rVV10 predicts that As1 Cl1 Se1 in P2<sub>1</sub>/m has an effective mass of electrons of 0.28 mₑ.
TM predicts that Ca2 Cd1 H6 in Fm-3m has an effective mass of electrons of 0.56 mₑ.
hybrid DFT (HSE06) gives Li3InAg2At6 in P31m an effective mass of electrons of 0.59 mₑ.
mBEEF predicts that Ge4 Si3 Zr1 in R3m (remark: doubtful) has an effective mass of electrons of 0.75 mₑ.
DFT (r2SCAN) gives ordered LiGaSe<sub>1.5</sub>Te<sub>0.5</sub> in C2 an effective mass of electrons of 0.28 mₑ.
DFT (r2SCAN) predicts that ordered Mg<sub>0.4</sub>Hg<sub>0.2</sub>Zn<sub>0.4</sub>Se in R3m has an effective mass of electrons of 0.13 mₑ.
LAK gives As1 B3 P1 Sb1 in P3m1 an effective mass of electrons of 0.32 mₑ.
AK13 gives Bi1 Ga1 O3 in Cm an effective mass of electrons of 0.51 mₑ.
mTASK gives ordered SrAl<sub>2</sub>Te<sub>2.5</sub>Se<sub>1.5</sub> in P1 an effective mass of electrons of 0.39 mₑ.
hybrid DFT (HSE06) predicts that Al1 Li1 Mg2 Se4 in I-4 has an effective mass of electrons of 0.22 mₑ.
r²SCAN+D3(BJ) predicts that H4 In3 O4 Tl1 in P1 has an effective mass of electrons of 0.35 mₑ.
DFT (PBEsol) gives Br6 Cs1 Li4 Rb1 in C2/m an effective mass of electrons of 0.35 mₑ.
DFT (PBEsol) gives Rb2RuO2Cl4 in I4/mmm (remark: doubtful) an effective mass of electrons of 9.20 mₑ.
mTASK gives Ca1 Se4 Sn1 Sr2 in P2/m an effective mass of electrons of 0.37 mₑ.
r²SCAN+D3(BJ)-ATM gives RbCdYBr6 in P312 an effective mass of electrons of 0.63 mₑ.
rVV10 predicts that As1 Br1 Te1 in P6<sub>3</sub>mc has an effective mass of electrons of 0.27 mₑ.